DFT results

- interstitial O near the interface of amorphous Al2O3 on amorphous InGa3Zn2O8, 1.2 Å into the amorphous Al2O3 from interface 2, bonded to 1 Ga + 1 O + 1 Zn at charge +2, bonded to 2 Al + 1 Zn at charge -2: HISS (remark: one site in one model; a metastable level in HSE06; the glass itself may hold the carrier; not converged with the cell's size; the same calculation in HSE06 missed its lab check) 0/-1 CTL referenced to the VBM of amorphous InGa<sub>3</sub>Zn<sub>2</sub>O<sub>8</sub> 3.27 eV
- formation of the AsH<sub>2</sub>AsH⁺/H⁻ ion pair in electron collisions with free As<sub>2</sub>H<sub>4</sub> molecules, parent molecule: diarsane: r2SCAN-D4//ωB97X-D3(BJ) (remark: not checked against measurements) thermochemical threshold at 0 K 10.51 eV
- Σ41 (540)[001] symmetric tilt grain boundary in fcc Cu: PBEsol (remark: the same calculation in r2SCAN missed its lab check; a lower structure may exist; may depend on the cell's size) grain boundary energy 0.610 J/m^2
- amorphous mixed oxide of indium, gallium and zinc in the atomic proportions 3:1:2, O atom (neighbours Ga at 1.88 Å (which has 4 O), Zn at 1.90 Å (4 O), Zn at 1.95 Å (4 O), Zn at 2.10 Å (4 O)), defect-free, quenched sample 4, 1 eV broadening, energy scale calibrated to ZnO's measured peak: LAK with a full core hole on r2SCAN geometries (remark: not checked against measurements; a learned potential made the glass) O K-edge XANES peak height (absolute cross section, peak 1 of 2) 1.25 Mb, O K-edge XAS intensity at the top of peak 2 of 2 (as a cross section) 0.36 Mb
- diamond cubic Si in Fd-3m, interstitial vanadium (V, which isn't a vacancy), charge 0, spin 5/2, about Td symmetry, nucleus: V with 10 Si at 2.49 to 2.73 Å, part of the defect and with the most spin: HSE06 (remark: transition-metal guests' couplings missed their lab check; the ground state is unsure; the orbital term is left out, and may be large) isotropic ⁵¹V hyperfine coupling constant -46.5 MHz, vanadium-51 axial hyperfine parameter b (with A∥ = a + 2b) 0.00 MHz
- wurtzite-type AlN with lithium substituted on 2.08% and titanium on 4.17% of the cation sites, stress-free, one quasi-random Al45Ti2LiN48 cell, single domain: r2SCAN+rVV10 (remark: not checked against measurements) e<sub>33</sub> 1.62 C/m², e<sub>31</sub> -0.59 C/m², e<sub>15</sub> -0.29 C/m², effective e<sub>31</sub> of a clamped film -1.11 C/m²
- cyclic adsorbate cyclo[CH(CH<sub>2</sub>CH<sub>3</sub>)CH<sub>2</sub>CH<sub>2</sub>CH<sub>2</sub>CH<sub>2</sub>] on a Co(0001) slab: r2SCAN+rVV10//rev-vdW-DF2 (remark: the same calculation in rev-vdW-DF2 missed its lab check on binding energies) ΔG of adsorption at 200 °C and a pressure of 10 Pa, harmonic adsorbate model 0.36 eV, ΔG of adsorption at 300 °C and a pressure of 10 Pa, harmonic adsorbate model 0.62 eV, ΔG of adsorption at 400 °C and a pressure of 10 Pa, harmonic adsorbate model 0.87 eV
- substrate-free ZrO<sub>2</sub> film 6 cation layers thick, cut parallel to the (001) plane of the tetragonal P42/nmc crystal, indexed on a 3.6 × 3.6 × 5.2 Å cell, with 2 H2O taken up on each face per 26 Å² cell: PBEsol on r2SCAN+rVV10 geometries (remark: not checked against measurements) energy of the parent bulk crystal relative to the bulk monoclinic (P21/c) phase 78.7 meV per cation
- electron-impact dissociative attachment of GaClI<sub>2</sub> gas forming GaClI and I⁻: r2SCAN-D4//ωB97X-D3(BJ) (remark: not checked against measurements) thermochemical threshold at 0 K -0.21 eV
- Ga3≡N• dangling bond near the HfO<sub>2</sub>/GaN(0001) interface, 1.1 Å into the GaN from interface 2, the N face, (000-1), of GaN against HfO2, total charge 0, reaction: N• + H2 → N-H + H: HISS (remark: one path at one site in one model; the released atom ends up bonded, not free; may include a change elsewhere in the stack; the start is hardly a minimum; not checked against measurements) relative energy of the initial state (zero: separated neutral dangling bond and H<sub>2</sub> gas molecule) 0.71 eV
- hydroxylated MgO(111), with 13.1 bridging OH per nm², surface Mg atom (bonded to 5 O; 1.1 Å below the adsorbate-free surface's top heavy atom; one of 2 alike) beside intact adsorbed SiCl4, coverage 1.09 per nm²: r2SCAN+rVV10 (remark: a bond of the surface opens) minimum bond distance r<sub>min</sub>(Mg–O) 1.97 angstrom, Mg-O bond length (max) 2.08 angstrom
- gas-phase reaction Te(SH)⁻ → Te + SH⁻: ωB97M-V//ωB97X-D3(BJ) (remark: not checked against measurements) reaction energy for dissociation at 0 K 2.00 eV
- Al<sub>0.83</sub>Sc<sub>0.17</sub>N with 8.33% cation-site Y doping in the layered-hexagonal (h-BN-type) phase, layers held planar, stress-free, one quasi-random Al36Sc8Y4N48 cell: r2SCAN+rVV10 (remark: not checked against measurements) lattice parameter a 3.417 angstrom, lattice parameter c 4.315 angstrom
- amorphous In-Zn-O with In:Zn = 1:1, O atom (bonded to 4 In; 2.47 Å from the defect) at an O vacancy holding two H (charge 0; as two H on metals; the missing O was bonded to 3 In and 1 Zn; nearest metals Zn at 1.9 Å, In at 2.1 Å, In at 2.2 Å, In at 2.7 Å and Zn at 3.2 Å): r2SCAN (remark: not checked against measurements; a learned potential made the glass; with the core hole its sign may differ) O 1s binding energy shift in the initial-state approximation, relative to the O mean in the pristine film 0.19 eV, O 1s binding energy shift in the initial-state approximation, relative to the same atom without the defect -0.15 eV
- beta-N<sub>4</sub>Si<sub>3</sub> in P6<sub>3</sub>/m, #176, chromium incorporated on the silicon sublattice, net spin 1 μB at charge +1 and 2 μB at charge 0: r2SCAN configuration-coordinate difference ΔQ between the q = +1 and q = 0 equilibrium geometries 0.79 amu^½ Å, maximum displacement of any atom between the q = +1 and q = 0 geometries 0.07 angstrom
- the gas-phase dissociative ionization e⁻ + SiHFCl2 → SiHCl2 + F⁺ + 2 e⁻: PBE0-D3(BJ)//ωB97X-D3(BJ) (remark: not checked against measurements) thermochemical threshold at 0 K 23.80 eV
- decomposition of the PH adsorbate to H and P adatoms on mixed Al/Ni-terminated NiAl(110): rev-vdW-DF2 (remark: not checked against measurements) ΔE<sub>rxn</sub> (species adsorbed separately) -0.17 eV
- polar orthorhombic (Pca21) Hf0.5Zr0.5O2 with Y on 12.5% of the cation sites, Ge on 6.25% of the cation sites and compensating vacancies on 3.12% of the O sites, stress-free, one quasi-random Hf13Zr13Y4Ge2O62 cell: LDA direction-averaged clamped-strain static permittivity 27.8, static dielectric constant along the long a axis at fixed strain 20.7, static dielectric constant along b at fixed strain 25.4, κ along the polar axis c (static, fixed strain) 37.3
- the reaction Ir(Me-amd)(CO)2* + H* → Ir(CO)2* + HMe-amd* on Ir(111), HMe-amd: N,N'-dimethylacetamidine, Me-amd: N,N'-dimethylacetamidinate: rev-vdW-DF2 (remark: this method puts whole depositions too far uphill) ΔE<sub>rxn</sub> (species adsorbed separately) 0.02 eV
- the reaction MoCp2Cl2* + B* → MoCp2Cl* + BCl* on Mo(110): rev-vdW-DF2 (remark: the barrier may be far too high, as the path may not begin at the reactant's lowest pose) length of the breaking Mo-Cl bond in the transition state 3.62 angstrom, TS Cl···B distance (bond formation) 2.37 angstrom, TS imaginary mode frequency with a frozen slab (absolute value) 151 cm⁻¹, net Bader charge of the adsorbate at the transition state -2.04 e, change in forward activation energy on including zero-point energy 0.01 eV
- aqueous cleavage of the Si-As bond of Si(OH)3-AsH2 (a cluster model of arsenic-doped silicon) by OH⁻, 3 further explicit waters, etchant at 1 mol/L, associative path: LC-ωPBE-D3(BJ)/SMD//B3LYP-D4 (remark: this method missed its lab check) Gibbs free energy of association of the separated reactants into the reactant complex at 25 °C -9.5 kJ mol⁻¹, activation free energy ΔG‡ from the isolated reactants to TS1 at 25 °C (H transfer with formation of the Si-O bond) 47.9 kJ mol⁻¹, ΔG for forming the first intermediate, an adduct, from the separate reactants at 25 °C 11.7 kJ mol⁻¹, second-intermediate free energy referenced to the free reactants (bond broken, entering group bonded to the centre, 25 °C) -32.5 kJ mol⁻¹, Gibbs energy ΔG of transition state 3 (hydrogen transfer step) with respect to infinitely separated reactants at 25 °C -16.0 kJ mol⁻¹, product-complex free energy at 25 °C, referenced to the free reactants -78.6 kJ mol⁻¹
- amorphous SiO<sub>2</sub> with an areal fluorine density of 4.1 atoms/nm², etch step (*O)SiF3 + HF(g) → *OH + SiF4(g) (HF breaking the last Si-O back bond; once the site has reacted with 1 HF), at the Si that starts bonded to F at 1.56, F at 1.57, F at 1.57 and O at 1.61 Å, whose 1.61 Å bond breaks, 1.45 nm² cell: transition-state theory on HSE06-D3(BJ)//r2SCAN+rVV10 with a CCSD(T) cluster correction (remark: r2SCAN+rVV10 missed its lab check on barriers; one patch of a glass that a learned potential made; one site of one small amorphous model; the surface is metastable, as it has a lower form) log10 of the elementary-step rate per free surface site in s⁻¹ from the gas at p = 1 Torr and T = 25 °C -14.5, log10 of the elementary-step rate per free surface site in s⁻¹ from the gas at p = 1 Torr and T = 250 °C -7.3, log10 of the elementary-step rate per free surface site in s⁻¹ from the gas at p = 1 Torr and T = 600 °C -3.3, log10(k/s⁻¹) for barrier crossing from the adsorbed state at 25 °C -8.2, log10(k/s⁻¹) for barrier crossing from the adsorbed state at 250 °C 0.1
- (10-14) FeCl<sub>2</sub>, top Fe atom (originally bonded to 5 Cl) carrying 2 PMe3, 1.50 nm² cell: r2SCAN+rVV10 atomic charge of Fe from Bader analysis 1.08 e, sum of the Bader charges of the ligands 0.45 e, displacement of the Fe atom away from the surface 1.38 angstrom, shortest Fe-surface bond distance, d<sub>min</sub> 2.37 angstrom, remaining surface coordination of the Fe atom, ligands excluded 2
- wurtzite-type GaN with strontium substituted on 12.5% and tin on 12.5% of the cation sites, stress-free, one quasi-random Ga36Sr6Sn6N48 cell: r2SCAN (remark: the same calculation in HSE06 missed its lab check) calculated energy band gap (counting any defect levels) 0.50 eV
- amorphous Ga-Zn-O with Ga:Zn = 2:1, Zn atom (bonded to 5 O at 1.91 to 2.49 Å), defect-free, quenched sample 2: HSE06 on r2SCAN geometries (remark: such values missed their lab check; a learned potential made the glass) C_Q (e²qQ/h) of ⁶⁷Zn -29.4 MHz
- bilayer of α-In2Se3-type Ga2Se3 (fourfold side down) on α-In2Se3-type Ga2Se3 (fourfold side up) midway between AcBbA BcCaB and AcBbA CaAbC stacking, sites lettered from the bottom, anions in capitals: HSE06-D3(BJ) on r2SCAN+rVV10 geometries (remark: not checked against measurements; sensitive to the layer spacing, which this method didn't relax) stacking energy relative to AcBbA BcCaB 23.93 meV per unit cell
- an O vacancy with added 2 H near the interface of amorphous Al2O3 on amorphous InGaZnO4, 0.7 Å into the amorphous InGaZnO4 from interface 2: TASK (remark: one site in one model; the glass itself may hold the carrier; the passivant doesn't stay bonded at the defect; an unsure charge correction; its depth differs with its charge; the same calculation in HSE06 missed its lab check) +4/+2 CTL referenced to the VBM of amorphous InGaZnO<sub>4</sub> 1.83 eV
- neutral Br atom interacting with a neutral Rb atom in vacuum, lowest electronic state found: scalar-relativistic r2SCAN energy separation of the two lowest-lying electronic configurations found at an internuclear distance of 0.4 Å 0.92 eV, energy separation of the two lowest-lying electronic configurations found at an internuclear distance of 0.6 Å 0.83 eV, energy separation of the two lowest-lying electronic configurations found at an internuclear distance of 0.7 Å 0.76 eV, energy separation of the two lowest-lying electronic configurations found at an internuclear distance of 0.8 Å 0.69 eV, energy separation of the two lowest-lying electronic configurations found at an internuclear distance of 0.9 Å 0.60 eV, energy separation of the two lowest-lying electronic configurations found at an internuclear distance of 1 Å 0.21 eV
- 3-atom W cluster on bare WC(0001), ending in W, unreacted with the surface: r2SCAN+rVV10 (remark: this method missed its lab check) energy of the heaped or upright form less the flat-lying form 3.52 eV
- anatase (O<sub>2</sub>Ti), copper incorporated on the titanium sublattice, in its lowest form at each charge: HSE06 (remark: not checked against measurements) relaxation volume for q = -2, E<sub>F</sub> at the VBM 3.4 Å^3, relaxation volume at charge -2, Fermi level at the bottom of the conduction band 3.8 Å^3
- adsorbed SiCl<sub>4</sub> on the Ni-terminated (100) surface of δ-Ni<sub>2</sub>Si (axis convention b < a < c): optB88-vdW//rev-vdW-DF2 (remark: the same calculation in rev-vdW-DF2 missed its lab check on binding energies) ΔG of adsorption at 200 °C and a pressure of 10 Pa, harmonic adsorbate model 0.24 eV, ΔG of adsorption at 300 °C and a pressure of 10 Pa, harmonic adsorbate model 0.49 eV, ΔG of adsorption at 400 °C and a pressure of 10 Pa, harmonic adsorbate model 0.72 eV
- a free-standing (101) film of 8 cation layers cut from polar orthorhombic (Pca21) HfO2, polar axis c, at -1.5% biaxial strain, with 1 × (OH⁻ added on the positive face and H⁺ added on the negative face) per 35 Å² cell: HSE06 on r2SCAN+rVV10 geometries (remark: this method missed its lab check; sensitive to the arrangement of H; the k-mesh can miss a band edge) ionisation energy I from bulk E<sub>v</sub> at the surface with positive bound charge 7.11 eV, bulk-referenced ionization potential of the negatively polarized surface 6.91 eV